DFT results

| Compound | Case | Theory | Remark | ΔE_seg for the preferred segregation site, vs an interstitial site in bulk NiAl (<0 = bound) [eV] |
|---|---|---|---|---|
| interstitial B at the Σ7 (321)[-111] symmetric tilt grain boundary in CsCl-type NiAl | solute concentration at the boundary of 1 atom/0.92 nm² | RPBE | not checked against measurements | -2.40 |